Compound & System & Theory & Remark & Result \\
\hline
elementary reaction Mo(C₆H₆)₂(ads) → Mo(cyclo[CCHCHCHCHCH])(C₆H₆)(ads) + H(ads) on Mo(321) bearing 10.8 pre-adsorbed NH per nm² & surface cell area 1.67 nm² & rev-vdW-DF2 & this method missed its lab check on clean surfaces' barriers; an adsorbed state may be short-lived; it may split as it lands & activation barrier from the adsorbed reactant 0.64 eV \\
the reaction Ru(cymene)(tmm)* → Ru(cyclo[C(CH(CH3)2)CHCHC(CH2)CHCH])(tmm)* + H* on Ru(0001) precovered with 7.5 CO per nm² & 1.59 nm² cell, cymene: p-cymene, tmm: trimethylenemethane & rev-vdW-DF2 & this method missed its lab check on clean surfaces' barriers & activation barrier from the adsorbed reactant 0.50 eV; energy of the transition state less that on the clean surface, both relative to the gas 0.13 eV \\
the reaction Al(C2H5)3Cl* → Al(C2H5)3* + Cl* on Al-terminated NiAl(100) & - & r2SCAN+rVV10//rev-vdW-DF2 & the same calculation in rev-vdW-DF2 missed its lab check & activation barrier from the adsorbed reactant 0.75 eV \\
elementary step Si$_2$Cl$_6$* → SiCl$_2$SiCl$_3$* + Cl* on the Si termination of tetragonal MoSi$_2$(112) at 12.1 nm⁻² F precoverage & simulation cell of 1.24 nm² in the surface plane & RPBE//rev-vdW-DF2 & the surface itself rearranges; the layer rearranges into a higher form than its reference, and a lower one may exist; may include a further rebuilding of the surface; the reactant is unbound in this method, so this means little & activation barrier from the adsorbed reactant 5.86 eV \\
elementary step NH₃* → NH₂* + H* on the Ir(111) surface precovered by 2.5 Me-amd nm⁻² & 1.61 nm² cell, Me-amd: N,N'-dimethylacetamidinate & optB88-vdW//rev-vdW-DF2 & the same calculation in rev-vdW-DF2 missed its lab check on clean surfaces' barriers & activation barrier from the adsorbed reactant 1.09 eV; reverse activation barrier from the separately adsorbed products 0.89 eV \\
the reaction AlH(CH3)2* → Al(CH3)2* + H* on Al/Sc-terminated Al3Sc(111) precovered with 8.6 Br per nm² & 1.16 nm² cell & rev-vdW-DF2 & this method missed its lab check on clean surfaces' barriers; the saddle has no imaginary mode on a rigid slab & activation barrier from the adsorbed reactant 0.00 eV \\
HI(a) → H(a) + I(a) on the Rh(111) surface predosed with chlorine to a coverage of 7.0 atoms/nm² & surface cell area 1.01 nm² & optB88-vdW//rev-vdW-DF2 & the same calculation in rev-vdW-DF2 missed its lab check on clean surfaces' barriers; an adsorbed state may be short-lived & activation barrier from the adsorbed reactant 0.22 eV \\
dissociation of adsorbed CH₂OH into adsorbed CH₂ and OH on the Al-terminated (110) surface of D0₂₃ ZrAl₃ & - & RPBE//rev-vdW-DF2 & - & activation barrier from the adsorbed reactant 0.74 eV \\